{"compound": "Cr2MoVC2", "space_group": "Pm, No. 6", "method": "SevenNet-l3i5 (machine-learned potential)", "formation enthalpy [eV atom⁻¹]": -0.24}
{"compound": "gadolinium zirconate (Gd2Zr2O7)", "space_group": "C2/m, No. 12", "method": "SOGGA", "remark": "doubtful: it includes the strain energy of another functional's geometry", "formation enthalpy [eV atom⁻¹]": -3.41}
{"compound": "PdCo2Fe4Mn", "space_group": "I4/mmm, No. 139", "method": "PBEsol", "formation enthalpy [eV atom⁻¹]": 0.12}
{"compound": "Sn3Se4", "space_group": "P21/c, No. 14", "method": "rVV10", "formation enthalpy [eV atom⁻¹]": -0.32}